Computed values

Task: estimate the r2SCAN+rVV10 result for orthorhombic francium gold sulfide (FrAuS2) (Cmcm, orthorhombic).
Answer: mean Bader charge (Fr) 0.85 e, mean Bader charge (Au) 0.34 e and mean Bader charge (S) -0.60 e

Task: estimate the DFT (r2SCAN) result for tetragonal Ba3Sb2O7 (I4/mmm, tetragonal).
Answer: mean Bader charge (Ba) 1.58 e, mean Bader charge (Sb) 2.40 e and mean Bader charge (O) -1.36 e

Task: estimate the DFT (r2SCAN) result for orthorhombic lanthanum gallium germanide (La3Ga2Ge3) (Cmcm, orthorhombic).
Answer: mean Bader charge (La) 1.38 e, mean Bader charge (Ga) -0.58 e and mean Bader charge (Ge) -0.99 e

Q: What does DFT (r2SCAN) give for monoclinic La-Ni-Zn compound La3Ni4Zn7 (C2/m, monoclinic)?
A: The mean Bader charge (La) is 1.36 e, the mean Bader charge (Ni) is -0.68 e and the mean Bader charge (Zn) is -0.20 e.

Q: What does r2SCAN+rVV10 give for LiTlPbCl4 (P21/m)?
A: The mean Bader charge (Li) is 0.89 e, the mean Bader charge (Tl) is 0.78 e, the mean Bader charge (Pb) is 1.34 e and the mean Bader charge (Cl) is -0.75 e.

Q: What does r2SCAN+U+rVV10 give for Fe(CO3)(O2) (P1)?
A: The mean Bader charge (Fe) is 1.91 e, the mean Bader charge (C) is 2.38 e and the mean Bader charge (O) is -0.86 e.

Q: What does r2SCAN+U give for Fe3B7O13I (F-43c)?
A: The mean Bader charge (Fe) is 1.46 e, the mean Bader charge (B) is 2.43 e, the mean Bader charge (O) is -1.60 e and the mean Bader charge (I) is -0.59 e.

Task: estimate the DFT (r2SCAN) result for Sc5In (Amm2).
Answer: mean Bader charge (In) -1.98 e